First-principles data

NbC in Fm-3m, interstitial Mg
functional: r2SCAN meta-GGA
q_Bader(Mg): 1.56 e
atomic magnetic moment of magnesium: 0 Bohr magnetons
relaxation volume: 18.3 Å^3
closest Mg-C contact: 2.01 Å
closest Mg-Nb contact: 2.34 Å